crystal  space group  theory  mean electron effective mass [electron masses]
Ba2BiAsO6  Fm-3m  LDA  0.30
CsRbSn2O3  R-3m  MS2  0.32